Simulation summary

With MACE-MPA-0 (machine-learned potential), we obtain for Ca3MgB16 (space group Pm) a mean atomic volume of 10 Å^3/atom.

With PET-OMat-S (machine-learned potential), we obtain for EuCuOSe (space group P4/nmm) a mean atomic volume of 18 Å^3/atom.

Calculations on Zr3AlN (space group Cmcm) with r²SCAN yield a mean atomic volume of 17 Å^3/atom.

Calculations on WAl2 (space group Fmmm, No. 69) with PET-OMAD-S (machine-learned potential) yield a mean atomic volume of 15 Å^3/atom.

Calculations on Li3TaNb2Co3Al3 (space group Cc) with HSE06 (remark: doubtful: the cell isn't fully relaxed) yield a mean atomic volume of 13 Å^3/atom.

Calculations on ordered Zr0.5Ti0.5B2 (space group P6/mmm, No. 191) with SevenNet-l3i5 (machine-learned potential) yield a mean atomic volume of 9 Å^3/atom.

With PET-MAD-S 1.6 (machine-learned potential), we obtain for PbHgS2 (space group P3m1, No. 156) a mean atomic volume of 27 Å^3/atom.

Calculations on Li2MgIn (space group Fm-3m, No. 225) with PET-OMAD-S (machine-learned potential) yield a mean atomic volume of 18 Å^3/atom.